First-principles data

polar orthorhombic (Pca21) ZrO₂ with Sr on 3.12% of the cation sites and compensating vacancies on 1.56% of the O sites, (001) film at -3% biaxial strain, one quasi-random Zr31SrO63 cell, uniform polarization reversal with oxygen crossing the cation planes, through Pbcm by DFT (r2SCAN) (remark: not checked against measurements) => polarization switching barrier 105.9 meV per formula unit, ΔE(reversed − initial), same dopant site occupancy -0.1 meV per formula unit, spontaneous polarization P_s (half the switched charge along c) 62.4 μC/cm2
polar orthorhombic (Pca21) Hf₀.₅Zr₀.₅O₂ with Ga on 6.25% of the cation sites and compensating vacancies on 1.56% of the O sites, (111) film at -1% biaxial strain, one quasi-random Hf15Zr15Ga2O63 cell, lowest unconstrained path found for polarization reversal in 32 formula units by DFT (r2SCAN) (remark: not checked against measurements) => polarization switching barrier 20.7 meV per formula unit
polar orthorhombic (Pca21) HfO2 with La on 3.12% of the cation sites and Nb on 3.12% of the cation sites, stress-free, one quasi-random Hf30LaNbO64 cell, uniform polarization reversal with oxygen crossing the cation planes, through Pbcm by DFT-PBEsol (remark: not checked against measurements) => polarization switching barrier 158.9 meV per formula unit, ΔE(reversed − initial), same dopant site occupancy 0.6 meV per formula unit, spontaneous polarization P_s (half the switched charge along c) 67.9 μC/cm2
wurtzite GaN doped with 8.33% Y on the cation sites, (0001) film at +3% biaxial strain, one quasi-random Ga44Y4N48 cell, uniform polarization reversal through the layered hexagonal structure by DFT (r2SCAN) (remark: not checked against measurements) => polarization switching barrier 376.9 meV per formula unit, ΔE(reversed − initial), same dopant site occupancy 0.4 meV per formula unit
wurtzite AlN with Ca on 12.5% of the cation sites and Si on 12.5% of the cation sites, stress-free, one quasi-random Al36Ca6Si6N48 cell, uniform polarization reversal through the layered hexagonal structure by DFT (LDA) (remark: not checked against measurements) => polarization switching barrier 222.9 meV per formula unit, ΔE(reversed − initial), same dopant site occupancy -7.0 meV per formula unit, spontaneous polarization P_s (half the switched charge along c) 130.7 μC/cm2
polar orthorhombic (Pca21) ZrO2 with Ti on 12.5% of the cation sites, stress-free, one quasi-random Zr28Ti4O64 cell, uniform polarization reversal through the tetragonal structure by HSE06 on r²SCAN+rVV10 geometries (remark: not checked against measurements) => polarization switching barrier 34.3 meV per formula unit
polar orthorhombic (Pca21) Hf0.5Zr0.5O2 with Gd on 6.25% of the cation sites and compensating vacancies on 1.56% of the O sites, (111) film at +3% biaxial strain, one quasi-random Hf15Zr15Gd2O63 cell, lowest unconstrained path found for polarization reversal in 32 formula units by HSE06 on r²SCAN+rVV10 geometries (remark: not checked against measurements) => polarization switching barrier 14.0 meV per formula unit
w-AlN:Sc with Sc at 16.7% of cation sites, located in every other (0001) cation plane, stress-free, Al40Sc8N48 cell, uniform polarization reversal through the layered hexagonal structure by r²SCAN+rVV10 (remark: not checked against measurements) => polarization switching barrier 158.1 meV per formula unit, ΔE(reversed − initial), same dopant site occupancy 0.0 meV per formula unit
Y/Ta co-substituted Pca2₁ Hf₀.₅Zr₀.₅O₂ (Y on 3.12% of cation sites, Ta on 3.12% of cation sites), stress-free, one quasi-random Hf15Zr15YTaO64 cell, lowest unconstrained path found for polarization reversal in 32 formula units by DFT (LDA) (remark: not checked against measurements) => polarization switching barrier 43.6 meV per formula unit
polar orthorhombic (Pca21) ZrO2 with Si on 6.25% of the cation sites and uncompensated vacancies on 1.56% of the O sites, stress-free, one quasi-random Zr30Si2O63 cell, lowest unconstrained path found for polarization reversal in 32 formula units by HSE06 on r²SCAN+rVV10 geometries (remark: not checked against measurements; the saddle is unconfirmed; a path that begins at a vacancy wasn't tried) => polarization switching barrier 84.8 meV per formula unit
polar orthorhombic (Pca21) HfO2 with uncompensated vacancies on 3.12% of the O sites, (001) film at 0% biaxial strain, Hf32O62 cell, uniform polarization reversal through the tetragonal structure by DFT (LDA) (remark: not checked against measurements) => polarization switching barrier 79.4 meV per formula unit, ΔE(reversed − initial), same dopant site occupancy 0.0 meV per formula unit, spontaneous polarization P_s (half the switched charge along c) 58.3 μC/cm2
yttrium- and gadolinium-doped Pca2_1 Hf₀.₅Zr₀.₅O₂ with the two dopants on 3.12% and 3.12% of the cation sites respectively and 1.56% of the O sites vacant for charge compensation, stress-free, one quasi-random Hf15Zr15YGdO63 cell, uniform polarization reversal with the polar and spacer layers swapping roles by DFT (r2SCAN) (remark: not checked against measurements) => polarization switching barrier 48.1 meV per formula unit, ΔE(reversed − initial), same dopant site occupancy 15.9 meV per formula unit, spontaneous polarization P_s (half the switched charge along c) 46.4 μC/cm2
wurtzite Zn0.67Mg0.33O with Sn on 2.08% of the cation sites and compensating vacancies on 2.08% of the cation sites, stress-free, one quasi-random Zn30Mg16SnO48 cell, lowest unconstrained path found for polarization reversal in 48 formula units by HSE06 on r²SCAN+rVV10 geometries (remark: not checked against measurements) => polarization switching barrier 34.8 meV per formula unit
polar orthorhombic (Pca21) HfO₂ with Ba on 3.12% of the cation sites and compensating vacancies on 1.56% of the O sites, (001) film at -1% biaxial strain, one quasi-random Hf31BaO63 cell, uniform polarization reversal with the polar and spacer layers swapping roles by r²SCAN+rVV10 (remark: not checked against measurements) => polarization switching barrier 96.2 meV per formula unit, ΔE(reversed − initial), same dopant site occupancy 35.9 meV per formula unit, spontaneous polarization P_s (half the switched charge along c) 52.4 μC/cm2
wurtzite AlN with Zn on 8.33% of the cation sites and O on 8.33% of the anion sites, stress-free, one quasi-random Al44Zn4N44O4 cell, lowest unconstrained path found for polarization reversal in 48 formula units by r²SCAN+rVV10 (remark: not checked against measurements) => polarization switching barrier 89.5 meV per formula unit
HfO₂:(La,F) in the polar Pca2₁ phase, 6.25% cation-site La and 3.12% anion-site F, stress-free, one quasi-random Hf30La2O62F2 cell, uniform polarization reversal with the polar and spacer layers swapping roles by DFT (r2SCAN) (remark: not checked against measurements) => polarization switching barrier 57.4 meV per formula unit, ΔE(reversed − initial), same dopant site occupancy 31.6 meV per formula unit, spontaneous polarization P_s (half the switched charge along c) 47.1 μC/cm2
polar orthorhombic (Pca21) Hf0.5Zr0.5O2, (111) film at +3% biaxial strain, one quasi-random Hf16Zr16O64 cell, lowest unconstrained path found for polarization reversal in 32 formula units by r²SCAN+rVV10 (remark: not checked against measurements) => polarization switching barrier 23.6 meV per formula unit
wz-AlN:Mg,Si with 16.7% Mg and 16.7% Si as percentages of all cation sites, stress-free, one quasi-random Al32Mg8Si8N48 cell, lowest unconstrained path found for polarization reversal in 48 formula units by r²SCAN+rVV10 (remark: not checked against measurements) => polarization switching barrier 83.1 meV per formula unit
La/Ta co-substituted Pca2₁ HfO₂ (La on 12.5% of cation sites, Ta on 12.5% of cation sites), stress-free, one quasi-random Hf24La4Ta4O64 cell, uniform polarization reversal through the tetragonal structure by DFT-PBEsol (remark: not checked against measurements; the polar phase is strongly distorted; the tetragonal structure is no minimum here, so the path may pass by others) => polarization switching barrier 32.6 meV per formula unit, ΔE(reversed − initial), same dopant site occupancy -9.4 meV per formula unit, spontaneous polarization P_s (half the switched charge along c) 41.0 μC/cm2
polar orthorhombic (Pca21) Hf₀.₅Zr₀.₅O₂ with Sb on 12.5% of the cation sites and compensating vacancies on 3.12% of the O sites, stress-free, one quasi-random Hf14Zr14Sb4O62 cell, lowest unconstrained path found for polarization reversal in 32 formula units by DFT-PBEsol (remark: not checked against measurements) => polarization switching barrier 31.3 meV per formula unit
polar orthorhombic (Pca21) HfO₂ with Ca on 3.12% of the cation sites and compensating vacancies on 1.56% of the O sites, (111) film at -1% biaxial strain, one quasi-random Hf31CaO63 cell, uniform polarization reversal with oxygen crossing the cation planes, through Pbcm by r²SCAN+rVV10 (remark: not checked against measurements) => polarization switching barrier 160.3 meV per formula unit, ΔE(reversed − initial), same dopant site occupancy 0.2 meV per formula unit, spontaneous polarization P_s (half the switched charge along c) 65.5 μC/cm2, P_s (⊥ film plane) 38.6 μC/cm2
polar orthorhombic (Pca21) Hf₀.₅Zr₀.₅O₂ with Si on 3.12% of the cation sites, stress-free, one quasi-random Zr16Hf15SiO64 cell, uniform polarization reversal through the tetragonal structure by r²SCAN+rVV10 (remark: not checked against measurements) => polarization switching barrier 28.4 meV per formula unit, ΔE(reversed − initial), same dopant site occupancy 1.1 meV per formula unit, spontaneous polarization P_s (half the switched charge along c) 50.1 μC/cm2
w-AlN with 33.3% Sc on the cation sublattice, ordered as complete columns parallel to c, stress-free, Al32Sc16N48 cell, lowest unconstrained path found for polarization reversal in 48 formula units by HSE06 on r²SCAN+rVV10 geometries (remark: not checked against measurements) => polarization switching barrier 72.8 meV per formula unit
polar orthorhombic (Pca21) ZrO2 with Lu on 6.25% of the cation sites and compensating vacancies on 1.56% of the O sites, stress-free, one quasi-random Zr30Lu2O63 cell, lowest unconstrained path found for polarization reversal in 32 formula units by DFT (LDA) (remark: not checked against measurements) => polarization switching barrier 21.8 meV per formula unit